* WRu2Ni (space group P4/mmm): r2SCAN density of electronic states g(E) within roughly 0.2 eV on either side of the Fermi level 0.523 states/eV per atom, Fermi-surface average of v_F 5.034 10⁵ m/s